First-principles data

We ran r2SCAN+rVV10 on rutile TiO2 with 1 Ce for Ti in 16 formula units (stress-free, space group Cm) (remark: not checked against measurements; the rutile cell can't hold a distortion that may lower it) and found that its effective coordination number of Ce is 6, its maximum cerium offset with respect to its site in the ideal structure is 0.18 angstrom and its maximum oxygen offset with respect to its site in the ideal structure is 0.33 angstrom.